First-principles data

formula; symmetry; case; theory; remark; result
hexagonal Ti5Si3; No. 193; diffusion of interstitial S; PBEsol on rescaled r2SCAN geometries; "not checked against measurements; a lower path may have been missed"; "classical migration barrier in the [001] direction (no zero-point correction) 3.38 eV; ZPE-corrected migration barrier in the [001] direction (ZPE from r2SCAN) 3.36 eV"
hexagonal TaN; No. 189; diffusion of interstitial P, in its equilibrium configuration P kicks out a host N atom and occupies its site; RPBE on rescaled r2SCAN geometries; "not checked against measurements; the small cell strains the interstitial, raising its energy; the small cell strains the saddle, raising its energy; a lower path may have been missed"; "classical migration barrier in the [001] direction (no zero-point correction) 4.38 eV; ZPE-corrected migration barrier in the [001] direction (ZPE from r2SCAN) 4.35 eV"
tetragonal IrO2; No. 136; diffusion of interstitial Ar; r2SCAN+rVV10 on rescaled r2SCAN geometries; "not checked against measurements; the small cell strains the saddle, raising its energy"; "classical migration barrier in the [001] direction (no zero-point correction) 0.23 eV; ZPE-corrected migration barrier in the [001] direction (ZPE from r2SCAN) 0.21 eV"
hexagonal TaSi2; No. 180; diffusion of interstitial S, in its equilibrium configuration S kicks out a host Si atom and occupies its site; r2SCAN meta-GGA; "not checked against measurements; reaching this path from the most stable site may cost more"; "classical migration barrier in the [001] direction (no zero-point correction) 0.75 eV; E_m along [001] (with ZPE) 0.73 eV"